Simulation summary

When an isolated GaN(11$\bar{2}$0) slab of 16 cation planes built from the P6_3mc wurtzite phase (nothing adsorbed on either face) is calculated with r²SCAN+rVV10 (remark: not checked against measurements), the vertical distance from cation layer 7 to cation layer 8, counted from the surface and averaged over the upper and lower faces is 1.590 Å and the vertical distance from cation layer 8 to cation layer 9, counted from the surface and averaged over the upper and lower faces is 1.591 Å. When a recoiling Si atom in Si (Fd-3m) (bonded to 4 Si, 144-atom cell at 0 K, kicked along [-1 0.03 0.54], 40° from pointing at a bonded neighbour, on a line that passes 1.1 Å from the Si atom 3.7 Å ahead) is calculated with r²SCAN molecular dynamics (remark: not checked against measurements; the damage lies in a narrow window, as a stronger kick left none; may be too low, as the damage wasn't relaxed), the displacement threshold energy E$_{d}$ for creating a stable defect of any kind is 23.7 eV and the E$_{d}$ (Frenkel defect, not necessarily of the primary knock-on atom) is 34.2 eV.